DFT results

- tetragonal rutile tin dioxide, interstitial hydrogen, charge +1, atom: Sn with 6 O at 2.02 to 2.21 Å, 2.6 Å from the defect: r2SCAN ΔSCF (remark: such values missed their lab check, which had only other elements) Sn 3d core-electron binding energy shift (ΔCEBE) relative to the pristine lattice 0.62 eV, initial-state contribution to the Sn 3d core-level shift relative to the perfect crystal 0.63 eV, ΔEB(Sn 3d) due to final-state effects (vs. the pristine host) -0.01 eV